Calculated properties

* Bi5SbS2Te7 (space group Cm), two-dimensional crystal, 1L: vdW-DF2 CBM depth below vacuum 4.8 eV